Computed values

CdCo2O3 [P21/m, monoclinic]
functional: DFT-r2SCAN
largest single-site spin moment (m_max): 2.550 μB

In6PAs4Sb [P3m1, trigonal]
functional: PET-OMat-S (machine-learned potential)
remark: without LO-TO splitting
highest phonon wavenumber at q = 0 (without LO–TO splitting): 290 cm^-1